First-principles data

Calculations on the zinc manganese oxide ZnMnO2 in Pna2_1 (partner: Pt(111)) with a learned potential, on a structure that it relaxed and DFT didn't yield a ML force field W_adh for the interface with Pt(111) (MLFF-optimised structure, not re-optimised by DFT) of 1.57 J/m^2.